When Pb$_{2}$ZrTiO$_{6}$ in R3m (+0.8% biaxial strain in the (0001) plane) is calculated with CHGNet 0.3.0 (machine-learned potential), the energy relative to the unstrained cell is 1.132 meV/atom and the mean in-plane stress, positive in tension is 1.627 GPa.